Simulation summary

Mo diffusion along the coincidence interface of Ru(0001) with Si-terminated 3C-SiC(111), lattices matched 4:3 by surface cells, in-plane rotation 30°, SiC lattice strained to fit by 1.4% and 1.4% | DFT-PBEsol (remark: the same calculation in r2SCAN missed its lab check; an idealized interface) | energy of the segregated solute minus that at its most stable site in bulk Ru: -0.46 eV
Co diffusion along the coincidence interface of Ru(0001) with N-terminated TiN(111), matched at 16:13 surface cells, rotated by 13.9°, TiN strained by 0.3% and 0.3% | DFT-PBEsol (remark: the same calculation in r2SCAN missed its lab check; an idealized interface) | energy of the segregated solute minus that at its most stable site in bulk Ru: -0.22 eV